DFT results

Crystal, Space group, System, Functional, Remark, Surface formation energy [J/m^2]
Na2MnS2O8, C2/c, (11-1) facet, r2SCAN+U+rVV10, -, 0.54
lithium strontium antimonide (LiSrSb), Pnma, (102) facet, r2SCAN meta-GGA, perhaps lowered by a distortion, 0.65
SrAu10Zn2, Fmmm, (011) surface, r2SCAN meta-GGA, perhaps lowered by a distortion, 0.87
calcium cadmium selenide (CaCdSe2), P-4m2, (001) facet, r2SCAN+rVV10, may be polar, 1.60
BaZnS2, Pnma, (101) surface, r2SCAN meta-GGA, -, 0.48
Nb2Ir, P42/mnm, (221) surface, r2SCAN+rVV10, -, 3.12
bismuth titanium tungsten oxide (Bi6Ti3WO18), P1, (001) facet, r2SCAN meta-GGA, -, 0.70
NiHg2TeO6, R-3, (10-14) facet, r2SCAN meta-GGA, -, 0.90
G-phase Co16Hf6Ge7, -, (111) facet, r2SCAN+rVV10, -, 2.44
ruthenium silicide (Ru5Si3), Pbam, (201) facet, r2SCAN meta-GGA, -, 2.16
zirconium oxide (Zr4O), R-3, (2-1-13) facet, r2SCAN+rVV10, -, 2.12
lithium tin telluride (LiSnTe2), R-3m, (10-14) facet, r2SCAN meta-GGA, -, 0.24
Ti3Cu4, I4/mmm, (110) surface, r2SCAN meta-GGA, -, 1.89
L12 lanthanum tristannide, Pm-3m, (110) facet, r2SCAN meta-GGA, -, 0.65
Rb3Bi2I6Br3, P21/c, (100) surface, r2SCAN+rVV10, -, 0.19
BiTeBr (bismuth tellurobromide), P3m1, (10-13) facet, r2SCAN+rVV10, -, 0.33